DFT results

When hexagonal Al2CuAg in #187 is calculated with PBEsol, the lattice constant a is 2.850 Å, the lattice constant c is 8.389 Å, the density is 6.344 g/cm³, the mean distance to the nearest neighbour is 2.610 Å, the shortest distance from Ag to its first shell of neighbours is 2.782 Å and the longest distance from Ag to its first shell of neighbours is 2.850 Å.
When trigonal Cd3S2Se in #156 is calculated with PBE0@PBE, the computed band gap is 2.19 eV.
When tetragonal SnTiSr2O6 in #123 is calculated with PBEsol (remark: doubtful), the mean electron mass is 0.64 m_e.
We ran LAK on orthorhombic NbTi2N3 in #71 (biaxial ε∥ = +2.25%, (001) plane) and found that its computed band gap is 0.00 eV.
We ran PET-MAD-S 1.6+D3(BJ) (machine-learned potential) on Ga4TeSe2S in R3m and found that its energy of formation is -0.63 eV/atom.
When TiN (strained +1.8% in shear between [110] and [001]) is calculated with GFN1-xTB (tight binding), the energy relative to the unstrained cell is 0.975 meV/atom and the shear stress is 1.873 GPa.
We ran GW (G₀W₀@PBEsol) on NaAgBr2 in P4/mmm (on the lattice of NaAgCl2) and found that its computed band gap is 2.11 eV.
We ran PET-MAD-S 1.6 (machine-learned potential) on Pb3ZrTi2O9 in Pmm2 (-2% biaxial strain in the (100) plane) and found that its energy relative to the unstrained cell is 6.470 meV/atom and its mean in-plane stress, positive in tension is -4.075 GPa.
When cubic W2CuO6 in #225 is calculated with PBEsol, the volume is 12.5 Å³/atom.
We ran MS2 on orthorhombic TiTa3C4 in #65 and found that its volume is 10.8 Å³/atom.
When tetragonal V2YLaO8 in #119 is calculated with HSE06, the computed band gap is 4.50 eV.
We ran PBEsol on monoclinic Sn4Ge3Si5 in #8 (at 6 GPa) and found that its volume is 24.5 Å³/atom.
When rhombohedral PbHgSTe in #160 is calculated with LDA, the energy of formation is -0.13 eV/atom.
When hexagonal HfSeTe in #187 is calculated with LDA+SOC, the density of states within about 0.2 eV of the Fermi level is 0.449 states/eV per atom.
When trigonal CaMn2SbBi in #156 (+1.6% uniaxial strain parallel to [11-20]) is calculated with PBEsol, the net moment is 0.00 μB/atom.
We ran PBE on Heusler MnRh2Ge in Fm-3m and found that its net moment is 1.17 μB/atom. Measurements on it find a saturation moment per atom of 1.07 μB (L21, spontaneous magnetisation at 4.2 or 5 K).